CsKO₇Rb₂V₂ [C2/m]
functional: r2SCAN
vanadium 3d occupation number per atom: 3.0
occupied V 3d band center relative to the valence band maximum: -2.58 eV
oxygen 2p occupation number per atom: 4.9
occupied O 2p band center relative to the valence band maximum: -1.54 eV

Nb6PdAu [Pm-3]
functional: r2SCAN
niobium 4d occupation number per atom: 4.2
Nb 4d-band center vs. E_F (occupied states): -2.11 eV
palladium 4d occupation number per atom: 9.0
Pd 4d-band center vs. E_F (occupied states): -4.03 eV
gold 5d occupation number per atom: 9.4
Au 5d-band center vs. E_F (occupied states): -5.79 eV

CuF₂MoO₃ [P2₁/m]
functional: r2SCAN+U
fluorine 2p occupation number per atom: 5.7
occupied F 2p band center relative to the valence band maximum: -2.77 eV

Fe3RhAs8 [P2/m]
functional: r2SCAN
iron 3d occupation number per atom: 7.0
Fe 3d-band center vs. E_F (occupied states): -2.04 eV
rhodium 4d occupation number per atom: 8.2
Rh 4d-band center vs. E_F (occupied states): -3.45 eV
arsenic 4s occupation number per atom: 1.7
As 4s-band center vs. E_F (occupied states): -11.37 eV

tetragonal AuCsI₃ perovskite [I4/mmm]
functional: r2SCAN+rVV10
cesium 5p occupation number per atom: 6.0
occupied Cs 5p band center relative to the valence band maximum: -7.84 eV
gold 5d occupation number per atom: 9.5
occupied Au 5d band center relative to the valence band maximum: -3.68 eV
iodine 5p occupation number per atom: 5.4
occupied I 5p band center relative to the valence band maximum: -1.85 eV

C6H10CoO6 [C2/c]
functional: r2SCAN+U+rVV10
cobalt 3d occupation number per atom: 7.2
occupied Co 3d band center relative to the valence band maximum: -2.06 eV
hydrogen 1s occupation number per atom: 0.6
occupied H 1s band center relative to the valence band maximum: -5.24 eV
carbon 2p occupation number per atom: 2.6
occupied C 2p band center relative to the valence band maximum: -5.24 eV

double perovskite FeIrO₆Sr₂ [C2/m]
functional: r2SCAN+U
iron 3d occupation number per atom: 5.7
Fe 3d-band center vs. E_F (occupied states): -6.43 eV
iridium 5d occupation number per atom: 6.3
Ir 5d-band center vs. E_F (occupied states): -4.77 eV
oxygen 2p occupation number per atom: 5.1
O 2p-band center vs. E_F (occupied states): -3.74 eV

LaNb₇O₁₉ [P321]
functional: r2SCAN
oxygen 2p occupation number per atom: 4.8
occupied O 2p band center relative to the valence band maximum: -2.54 eV

ordered Cs₀.₅Rb₁.₅CrO₄ [P3̄m1]
functional: r2SCAN
oxygen 2p occupation number per atom: 4.8
occupied O 2p band center relative to the valence band maximum: -1.60 eV

Y2ScAg6 [C2/m]
functional: r2SCAN
yttrium 4d occupation number per atom: 2.3
Y 4d-band center vs. E_F (occupied states): -2.12 eV
scandium 3d occupation number per atom: 1.8
Sc 3d-band center vs. E_F (occupied states): -1.86 eV
silver 4d occupation number per atom: 9.8
Ag 4d-band center vs. E_F (occupied states): -5.17 eV

Mn2FeRu [F-43m]
functional: r2SCAN
manganese 3d occupation number per atom: 5.6
Mn 3d-band center vs. E_F (occupied states): -3.06 eV
iron 3d occupation number per atom: 6.6
Fe 3d-band center vs. E_F (occupied states): -3.19 eV
ruthenium 4d occupation number per atom: 7.6
Ru 4d-band center vs. E_F (occupied states): -2.71 eV

Au₅Sc₆Sn [Immm]
functional: r2SCAN
tin 5p occupation number per atom: 3.4
Sn 5p-band center vs. E_F (occupied states): -2.95 eV